Calculated properties

1. gaseous PdF4, name: palladium tetrafluoride: binary-encounter-Bethe (BEB) theory on G0W0 levels//ωB97X-D3(BJ) (remark: not checked against measurements) total electron ionization cross section at 200 eV 8.78 Å², total electron ionization cross section at 500 eV 5.87 Å², total electron ionization cross section at 1000 eV 3.76 Å²
2. gaseous C2F5COF, name: pentafluoropropionyl fluoride: binary-encounter-Bethe (BEB) theory on G0W0 levels//ωB97X-D3(BJ) (remark: not checked against measurements) total electron ionization cross section at 200 eV 11.4 Å², total electron ionization cross section at 500 eV 7.62 Å², total electron ionization cross section at 1000 eV 4.88 Å²